DFT results

With transition-state theory on HSE06-D3(BJ)//r2SCAN+rVV10 with a ωB97M-V cluster correction, we obtain for the reaction O-SiH2(NEt2)* + N2H4 → O-SiH2(NHNH2)* + HNEt2 (co-reactant's ligand exchange; following O-H* + SiH2(NEt2)2 → O-SiH2(NEt2)* + HNEt2; the grafted Si is bonded to one O of the surface) on α-cristobalite SiO$_{2}$(101) slab with 4.9 single Si–OH groups per square nanometer of surface (1.63 nm² cell) (remark: r2SCAN+rVV10 missed its lab check on barriers; a higher saddle may lie on the way; the products lie above the transition state) a log10 of the number of barrier crossings per second per free site from the gas at 1 Torr and 100 °C of -1.3, a log10 of the number of barrier crossings per second per free site from the gas at 1 Torr and 200 °C of -1.1, a log10 of the number of barrier crossings per second per free site from the gas at 1 Torr and 300 °C of -0.9, a log10 of the number of barrier crossings per second per free site from the gas at 1 Torr and 400 °C of -0.8, a log10(k$_{f}$/s⁻¹) at 100 °C starting from the adsorbed pre-reaction complex of -0.1 and a log10(k$_{f}$/s⁻¹) at 200 °C starting from the adsorbed pre-reaction complex of 2.3.

Calculations on the reaction Si2H6(g) + Cl* → SiH3* + SiH3Cl(g) (exchange with a surface group; the two bonds swap partners) at a surface Ge atom on Ge(001)-2x1:Cl (2.56 nm² cell) with transition-state theory on ωB97M-V//r2SCAN+rVV10 (remark: not checked against measurements) yield a log10 of the number of barrier crossings per second per free site from the gas at 1 Torr, 300 °C of -14.2, a log10 of the number of barrier crossings per second per free site from the gas at 1 Torr, 400 °C of -11.9, a log10 of the number of barrier crossings per second per free site from the gas at 1 Torr, 500 °C of -10.1, a lg(k/s⁻¹), adsorbed state → TS, at 300 °C of -6.2, a lg(k/s⁻¹), adsorbed state → TS, at 400 °C of -3.6 and a lg(k/s⁻¹), adsorbed state → TS, at 500 °C of -1.7.

With transition-state theory on RPBE//r2SCAN+rVV10, we obtain for the etch step (*Si)(*SiH)Si(OH)2 + HF(g) → (*SiH)SiF(OH)2 + *SiH (HF breaking the Si-Si back bond; once the site has reacted with 1 H2O) on Si(110) with a single hydrogen atom chemisorbed on each first-layer silicon atom (1.25 nm² cell) (remark: r2SCAN+rVV10 missed its lab check on barriers) a decadic logarithm of the barrier-crossing frequency per vacant site in s⁻¹ from the gas at 1 Torr and 25 °C of -17.3, a decadic logarithm of the barrier-crossing frequency per vacant site in s⁻¹ from the gas at 1 Torr and 250 °C of -8.5, a decadic logarithm of the barrier-crossing frequency per vacant site in s⁻¹ from the gas at 1 Torr and 600 °C of -3.7, a log₁₀[k(25 °C)/s⁻¹] for reaction from the adsorbed complex of -11.3 and a log₁₀[k(250 °C)/s⁻¹] for reaction from the adsorbed complex of -0.8.

With transition-state theory on RPBE//r2SCAN+rVV10, we obtain for the etch step (*GeCl)(*Si)2SiCl + HCl(g) → (*GeCl)(*Si)SiCl2 + *SiH (HCl breaking the Si-Si back bond) on Cl-terminated Si$_{0.5}$Ge$_{0.5}$(100)-(2×1) with one Cl per dimer atom (at the Si that starts bonded to Cl at 2.05, Si at 2.34, Si at 2.36 and Ge at 2.47 Å, whose 2.36 Å bond breaks, 1.22 nm² cell) (remark: r2SCAN+rVV10 missed its lab check on barriers; one random arrangement of the alloy) a decadic logarithm of the barrier-crossing frequency per vacant site in s⁻¹ from the gas at 1 Torr and 25 °C of -34.7, a decadic logarithm of the barrier-crossing frequency per vacant site in s⁻¹ from the gas at 1 Torr and 250 °C of -18.6 and a decadic logarithm of the barrier-crossing frequency per vacant site in s⁻¹ from the gas at 1 Torr and 600 °C of -9.9.

With transition-state theory on HSE06-D3(BJ)//r2SCAN+rVV10 with a ωB97M-V cluster correction, we obtain for the etch step (*N)2(*NH)Si(OH) + HCl(g) → (*N)2(*NH)SiCl + H2O(g) (HCl replacing OH) on β-Si3N4(0001) with 6.0 NH2 and 6.0 NH per nm² (1.50 nm² cell) (remark: r2SCAN+rVV10 missed its lab check on barriers; a higher saddle may lie on the way) a decadic logarithm of the barrier-crossing frequency per vacant site in s⁻¹ from the gas at 1 Torr and 250 °C of -12.9 and a decadic logarithm of the barrier-crossing frequency per vacant site in s⁻¹ from the gas at 1 Torr and 600 °C of -6.5.